Al$_2$O$_3$ in No. 160, +1.5% isotropic strain within the (0001) plane
functional: r²SCAN
frequency of the lowest Γ-point optical mode (negative values denote imaginary frequencies): 229.9 cm⁻¹
lattice thermal conductivity (κ$_{xx}$ + κ$_{yy}$ + κ$_{zz}$)/3 at 300 K: 16.77 W/m·K
κ$_{lat}$ ⊥ c at 300 K: 16.45 W/m·K
κ$_{ph}$ ∥ c at 300 K: 17.41 W/m·K
average lattice thermal conductivity of the isotopically pure crystal at 300 K: 16.78 W/m·K
expt.: unstrained Al2O3 (sapphire, R-3c): thermal conductivity 30.3 W/(m K) (single crystal, in the basal plane), thermal conductivity 35 W/(m K) (single crystal, along c, 311 K, high vacuum apparatus); unstrained Al2O3 (α, R-3c): thermal conductivity 36 W/(m K) (298 K, dense)

ZrTa3Al2C2 in P3m1
functional: GGA-PBEsol
frequency of the lowest Γ-point optical mode (negative values denote imaginary frequencies): 65.08 cm⁻¹
basal-plane ρ$_e$-ph at 300 K: 16.30 uOhm cm
e-ph resistivity at 300 K (I ∥ c): 62.28 uOhm cm
electron-phonon coupling constant λ: 0.299
electron MFP at 300 K: 8.228 nm

BeHgS$_2$ in No. 115
functional: PET-MAD-S 1.6 (machine-learned potential)
frequency of the lowest Γ-point optical mode (negative values denote imaginary frequencies): 64.85 cm⁻¹

Heusler TiCu$_2$Al, uniaxial ε_[110] = +3%, ε$_⊥$ = 0
functional: r²SCAN
frequency of the lowest Γ-point optical mode (negative values denote imaginary frequencies): 123.7 cm⁻¹

Fe$_2$P in No. 140
functional: r²SCAN
frequency of the lowest Γ-point optical mode (negative values denote imaginary frequencies): -150.9 cm⁻¹

Si$_3$Ge in No. 12
functional: HSE06
frequency of the lowest Γ-point optical mode (negative values denote imaginary frequencies): 91.62 cm⁻¹

MnOsAl in No. 129, ε_[100] = +1%, uniaxial
functional: PET-OMat-S (machine-learned potential)
frequency of the lowest Γ-point optical mode (negative values denote imaginary frequencies): 112.7 cm⁻¹

Cu2InGaTe4 in I-42m
functional: MACE-MPA-0 (machine-learned potential)
frequency of the lowest Γ-point optical mode (negative values denote imaginary frequencies): 49.62 cm⁻¹

β-GaS in No. 194
functional: rVV10
frequency of the lowest Γ-point optical mode (negative values denote imaginary frequencies): 24.01 cm⁻¹

Al$_2$In$_2$PAs$_3$ in No. 12, +3.6% (001) biaxial strain, out-of-plane dimension fixed
functional: r²SCAN
frequency of the lowest Γ-point optical mode (negative values denote imaginary frequencies): -74.75 cm⁻¹

Hf$_3$TaO in No. 221, ε_[110] = +4.5%, uniaxial
functional: LDA
frequency of the lowest Γ-point optical mode (negative values denote imaginary frequencies): 103.0 cm⁻¹

Ta$_5$ZrCN$_2$ in No. 156
functional: PET-OMat-S (machine-learned potential)
frequency of the lowest Γ-point optical mode (negative values denote imaginary frequencies): 45.20 cm⁻¹

Zn$_4$SSe$_3$ in No. 215, external pressure of 4 GPa
functional: GGA-PBEsol
frequency of the lowest Γ-point optical mode (negative values denote imaginary frequencies): 65.91 cm⁻¹
lattice thermal conductivity (κ$_{xx}$ + κ$_{yy}$ + κ$_{zz}$)/3 at 300 K: 17.10 W/m·K
average lattice thermal conductivity of the isotopically pure crystal at 300 K: 17.87 W/m·K

L12 Pt3Ag in Pm-3m, +1.6% biaxial strain in the (001) plane
functional: SevenNet-l3i5 (machine-learned potential)
frequency of the lowest Γ-point optical mode (negative values denote imaginary frequencies): 92.13 cm⁻¹

ZrTi$_3$S$_8$ in No. 166, external pressure of 6 GPa
functional: LDA
remark: doubtful
frequency of the lowest Γ-point optical mode (negative values denote imaginary frequencies): 90.66 cm⁻¹

CoNi3Pd2 in P3m1
functional: r²SCAN
frequency of the lowest Γ-point optical mode (negative values denote imaginary frequencies): 53.21 cm⁻¹

ZrAgGa2 in P4/mmm, at 4.5 GPa
functional: r²SCAN
frequency of the lowest Γ-point optical mode (negative values denote imaginary frequencies): 98.44 cm⁻¹

CsRbH$_4$N$_2$ in No. 6, in the CsKH$_4$N$_2$ lattice
functional: r²SCAN
frequency of the lowest Γ-point optical mode (negative values denote imaginary frequencies): 23.24 cm⁻¹
average ε$_∞$: 2.683
long-wavelength refractive index n$_∞$ averaged over polarisation directions: 1.638

ZnMnP in No. 129
functional: r²SCAN
frequency of the lowest Γ-point optical mode (negative values denote imaginary frequencies): 98.43 cm⁻¹

InS in No. 58
functional: r²SCAN
frequency of the lowest Γ-point optical mode (negative values denote imaginary frequencies): 41.26 cm⁻¹
average ε$_∞$: 7.840
long-wavelength refractive index n$_∞$ averaged over polarisation directions: 2.800

HfTi$_2$SiC$_4$ in No. 156
functional: SevenNet-0 (machine-learned potential)
remark: doubtful: it relaxed to a cell whose proportions differ from the given one's by over 8%
frequency of the lowest Γ-point optical mode (negative values denote imaginary frequencies): 94.82 cm⁻¹

Sc$_2$SbBi in No. 194
functional: GGA-PBEsol
frequency of the lowest Γ-point optical mode (negative values denote imaginary frequencies): 57.94 cm⁻¹

SrMgAu$_2$Si$_2$ in No. 164
functional: PET-OMAD-S (machine-learned potential)
frequency of the lowest Γ-point optical mode (negative values denote imaginary frequencies): 51.08 cm⁻¹

PbCd$_2$Se$_3$ in No. 44
functional: MACE-MPA-0 (machine-learned potential)
frequency of the lowest Γ-point optical mode (negative values denote imaginary frequencies): 21.32 cm⁻¹

PbMnBr$_2$I$_2$ in No. 12, in the PbCdBr$_2$I$_2$ lattice
functional: rVV10
frequency of the lowest Γ-point optical mode (negative values denote imaginary frequencies): 37.04 cm⁻¹

MgZnGeO4 in Imma
functional: rigid-ion Morse (force field)
frequency of the lowest Γ-point optical mode (negative values denote imaginary frequencies): 151.5 cm⁻¹

SrHOBr in No. 186
functional: GGA-PBEsol
frequency of the lowest Γ-point optical mode (negative values denote imaginary frequencies): 34.32 cm⁻¹
average ε$_∞$: 3.128
long-wavelength refractive index n$_∞$ averaged over polarisation directions: 1.769
double refraction (n$_e$ − n$_o$): -0.010

InHCl$_2$ in No. 166
functional: LDA
frequency of the lowest Γ-point optical mode (negative values denote imaginary frequencies): 54.39 cm⁻¹
average ε$_∞$: 3.276
long-wavelength refractive index n$_∞$ averaged over polarisation directions: 1.810
double refraction (n$_e$ − n$_o$): 0.070

Na$_2$LiRhH$_6$ in No. 164, +0.8% isotropic strain within the (0001) plane
functional: PET-MAD-S 1.6 (machine-learned potential)
frequency of the lowest Γ-point optical mode (negative values denote imaginary frequencies): -89.37 cm⁻¹

ZrVCu$_2$Ge$_4$ in No. 99
functional: GGA-PBEsol
frequency of the lowest Γ-point optical mode (negative values denote imaginary frequencies): 97.90 cm⁻¹
basal-plane ρ$_e$-ph at 300 K: 27.14 uOhm cm
e-ph resistivity at 300 K (I ∥ c): 69.08 uOhm cm
electron-phonon coupling constant λ: 0.200
electron MFP at 300 K: 10.53 nm

In$_7$P$_5$As$_2$ in No. 160
functional: PET-OMat-S (machine-learned potential)
frequency of the lowest Γ-point optical mode (negative values denote imaginary frequencies): 27.86 cm⁻¹
lattice thermal conductivity (κ$_{xx}$ + κ$_{yy}$ + κ$_{zz}$)/3 at 300 K: 24.62 W/m·K
κ$_{lat}$ ⊥ c at 300 K: 26.52 W/m·K
κ$_{ph}$ ∥ c at 300 K: 20.83 W/m·K
average lattice thermal conductivity of the isotopically pure crystal at 300 K: 24.70 W/m·K

VPd$_2$ in No. 71
functional: MEAM (force field)
frequency of the lowest Γ-point optical mode (negative values denote imaginary frequencies): 136.7 cm⁻¹